Simulation summary

compound; symmetry; functional; remark; energy of formation [eV per atom]
rubidium cadmium tin telluride Rb₂Cd₂SnTe₄; No. 12; PET-MAD-S 1.6 (machine-learned potential); -; -0.78
Ta-Sc-Ru compound TaSc₂Ru₃; No. 123; vdW-DF3-opt1; -; -0.63
AgSrTeCl; No. 129; PBEsol; -; -1.40
titanium molybdenum silicide TiMoSi₂; No. 25; HSE06; doubtful: it includes the strain energy of another functional's geometry; -0.41
Ni-Cu-Ag-Al compound Ni₄CuAgAl₆; No. 12; r2SCAN+rVV10; -; -0.46
GaSb₄As₅; No. 8; AM05; doubtful: it includes the strain energy of another functional's geometry; 0.03
Mg-In compound Mg₂In; No. 139; r2SCAN; -; -0.08
Ba₂SbZnN; No. 123; LDA; -; -0.47
strontium calcium telluride Sr₂CaTe₃; No. 164; r2SCAN; -; -2.00
ordered Sn₀.₂Ge₀.₇Si₀.₁; No. 8; r2SCAN; -; 0.04
lead mercury tin selenide PbHgSn₂Se₄; No. 12; PBEsol; -; -0.37
Sc3Ru2Au; Cmmm; r2SCAN; -; -0.76
Cu4ZrS4; I-42m; LDA; -; -0.70
Sc-In compound Sc₇In; No. 225; PET-OMAD-S (machine-learned potential); -; -0.09
calcium aluminum tantalum oxide Ca₂AlTaO₆; No. 148; r2SCAN; -; -3.36
MgNaKSiS₄; No. 23; MACE-MPA-0 (machine-learned potential); -; -1.12